Calculated properties

DD-PBE0 on HSE06 geometries run on monoclinic ZrO2 (space group P21/c), interstitial F next to interstitial H, charge -1, spin 1/2, about C1 symmetry, nucleus: Zr with 7 O at 2.08 to 2.27 Å, 3.24 Å from the atom with the most spin (remark: not checked against measurements; this charge is never the stable one) finished: quadrupole coupling eQVzz/h of ⁹¹Zr = -16.0 MHz